Q: What does r²SCAN+rVV10 give for SiHMe3 adsorbed on chlorinated monoclinic HfO2(-111), with 2.3 terminal Cl and 6.9 bridging Cl per nm² (adsorbed without dissociation, 0.76/nm²)?
A: The shortest nonbonded H···Hf distance between adsorbate H and surface Hf is 3.25 Å.